bare Mo(110) versus amorphous Si3N4 with 4.3 NH2 and 4.3 NH per nm², initial uptake of MoCl5 after the inhibitor 1,3-dimethylimidazol-2-ylidene (100 Pa; a layer with a one-molecule gap in each cell wherever it stays), precursor at 10 Pa by transition-state theory on r2SCAN+rVV10 (no better than guessing on published processes) (remark: this method missed its lab check on sticking probabilities; first steps on ideal surfaces, not a film's selectivity; one patch of a glass that a learned potential made; the slab has a lower form; this approach missed its lab check on selectivity; uptake on Mo(110) may be too high; uptake on Si3N4 may be too high) → log10 of the uptake rate ratio of Mo(110) to Si3N4 at 250 °C 0.0, log10 of the uptake rate ratio of Mo(110) to Si3N4 at 400 °C 0.1, log10 of the uptake rate ratio of Mo(110) to Si3N4 at 550 °C 0.5